Simulation summary

H interstitial in amorphous InGaZnO4 (cooling rate 3 K/ps), model 7 (168 atoms/cell), Fermi level at E_C, reservoir ½H2
functional: r2SCAN
remark: a learned potential made the glass; the activation energy is too high, to judge by measurements
lowest formation energy plus long-range migration barrier (charge +1): 0.19 eV

interstitial H in amorphous Sn-Zn oxide (Sn:Zn = 1:1), mean over samples, Fermi level at the conduction band minimum, against ½H2
functional: HSE06 (relaxed in HSE06)
remark: a learned potential made the glass; the activation energy is too high, to judge by measurements on In-Ga-Zn oxides
lowest formation energy plus long-range migration barrier (charge +1): 0.08 eV